Computed values

Within r²SCAN, BaSrMg₂Ta₂N₆ (P2/c) is found to have a ΔH_f of -1.3 eV/atom.